Calculated properties

crystal; theory; remark; result
monolayer ZrSe₂ stacked on monolayer PbI₂; r2SCAN+rVV10 with HSE06 band edges; this method failed a lab check: barrier for holes; barrier height for holes going from PbI₂ to ZrSe₂ -0.809 eV
cubic ZrMo₂(111)/C15 HfMo₂(111); r2SCAN+rVV10; -; "ideal work of separation (W_sep) 6.65 J m⁻²; smallest cross-interface atomic separation 2.66 angstrom; CPD 1.04 eV"